First-principles data

Formula & Case & Theory & Remark & In Bader charge [e] & sum of the Bader charges of the ligands [e] & Δz(In), outward positive [Å] & Minimum bond length of the In atom to the surface [Å] & Number of bonds still linking the In atom to the surface \\
\hline
pristine bixbyite In$_2$O$_3$(111) surface & top In atom (originally bonded to 5 O) carrying 3 Cl and 1 N2H4 (the surface has 3 H on its O atoms), 1.78 nm² cell & r2SCAN+rVV10 & a state may be metastable & 1.77 & -1.81 & 2.46 & 2.01 & 1 \\